First-principles data

formula & case & theory & remark & work function Φ [eV] \\
\hline
Nb$_{2}$SeTe$_{3}$ & 2D sheet & r²SCAN & - & 5.27 \\
HfSnTe4 & sheet & GGA-PBEsol & doubtful & 5.22 \\